DFT results

Q: What does r²SCAN+rVV10 give for a (102) slab of orthorhombic SrH$_{2}$?
A: The ionization potential is 5.13 eV.

Q: What does DFT-r2SCAN give for the (201) surface of Hf2MoSi2 in P4/mbm?
A: The electron work function is 4.38 eV.

Q: What does DFT-r2SCAN give for Bi$_{3}$Cu$_{2}$Sb$_{3}$O$_{14}$ in R-3m (remark: the magnetic order is undecided)?
A: The site magnetic moment (max.) is 0.77 Bohr magnetons, the saturation magnetization is 0.08 T, the abs((N_↑ − N_↓)/(N_↑ + N_↓)) at E$_{F}$ is 100 % and the energy by which FM order is favored over the best competing order is 1 meV per magnetic atom.

Q: What does DFT-HSE06 give for the manganese protactinium oxide Mn$_{3}$PaO$_{6}$ in P1?
A: The computed band gap E$_{g}$ is 2.65 eV.

Q: What does DFT-r2SCAN give for the europium tin iodide EuSnI$_{4}$ in P2/m (remark: the magnetic order is undecided)?
A: The site magnetic moment (max.) is 6.92 Bohr magnetons, the saturation magnetization is 0.30 T and the energy by which FM order is favored over the best competing order is 0.0 meV per magnetic atom.

Task: estimate the r²SCAN+U result for MnP$_{4}$O$_{11}$ in P-1 (remark: the magnetic order is undecided).
Answer: site magnetic moment (max.) 4.27 Bohr magnetons, saturation magnetization 0.00 T and energy by which FM order is favored over the best competing order 0.0 meV per magnetic atom

Q: What does DFT-r2SCAN give for a (0001) slab of V$_{5}$Si$_{3}$N in P6$_{3}$/mcm?
A: The specific surface energy is 2.51 J/m2.

Q: What does DFT-r2SCAN give for Co3In2O8 in C2/m (remark: the magnetic order is undecided)?
A: The magnetic moment is 0.08 μ_B/atom.

Task: estimate the DFT-r2SCAN result for ordered Mg$_{0.5}$Zn$_{0.5}$O in P3m1.
Answer: E$_{f}$ -2.25 eV/atom

Q: What does DFT-HSE06 give for PbGa4O7 in Pmn21?
A: The computed band gap E$_{g}$ is 4.47 eV.

Q: What does DFT-r2SCAN give for a (211) slab of Hf-Ni compound Hf$_{2}$Ni in I4/mcm (no spin)?
A: The electron work function is 4.09 eV.

Q: What does DFT-HSE06 give for rhombohedral FeF$_{3}$ in R-3c?
A: The computed minimum vertical gap between the valence and conduction bands is 5.46 eV.

Task: estimate the DFT-HSE06 result for the barium zinc oxide Ba$_{3}$ZnO$_{4}$ in R-3c.
Answer: computed band gap E$_{g}$ 3.47 eV

Task: estimate the DFT-r2SCAN result for tetragonal LiInO$_{2}$.
Answer: bulk modulus B 108 GPa

Q: What does DFT-r2SCAN give for the (112) surface of Mn3Al in I4/mmm?
A: The specific surface energy is 1.68 J/m2.

Task: estimate the DFT-r2SCAN result for the zirconium manganese phosphide Zr$_{2}$Mn$_{4}$P$_{3}$ in Amm2.
Answer: bulk modulus B 130 GPa

Task: estimate the DFT-r2SCAN result for Ti$_{4}$GeC$_{2}$ in Cmcm.
Answer: E$_{f}$ -0.88 eV/atom

Q: What does the Wannier-Mott model (on r²SCAN's masses and permittivity) give for herzenbergite (SnS) (remark: by the Wannier-Mott model)?
A: The S$_{1}$ exciton binding energy on the G₀W₀ band structure is 0.0107 eV.

Q: What does DFT-r2SCAN give for a (11-21) slab of niobium nitride Nb$_{5}$N$_{6}$ in P6$_{3}$/mcm?
A: The specific surface energy is 2.27 J/m2.

Q: What does r²SCAN+U+rVV10 give for Cu5FeO8 in F-43m?
A: The crystal density is 5.95 g cm⁻³ and the signed distance to the hull of all other phases (positive above) is 82 meV per atom.

Task: estimate the DFT-r2SCAN result for LiMnGe in F-43m.
Answer: magnetic moment 1.33 μ_B/atom

Q: What does derived from the RPA on formation and cohesion (on r²SCAN's orbitals) give for orthorhombic perovskite CaHfO$_{3}$?
A: The E$_{form}$(RPA) normalised by the number of O atoms is -6.08 eV.

Q: What does DFT-r2SCAN give for the Mn-Fe-Ga compound Mn$_{3}$Fe$_{3}$Ga$_{2}$ in Pmmm?
A: The crystal density is 7.50 g cm⁻³, the signed distance to the hull of all other phases (positive above) is 35 meV per atom, the cohesive energy E$_{c}$ is 3.78 eV/atom and the electronic DOS g(E$_{F}$) is 0.40 per eV per atom.

Q: What does DFT-HSE06 give for SrSeO$_{3}$ in P2$_{1}$/m?
A: The computed band gap E$_{g}$ is 5.15 eV.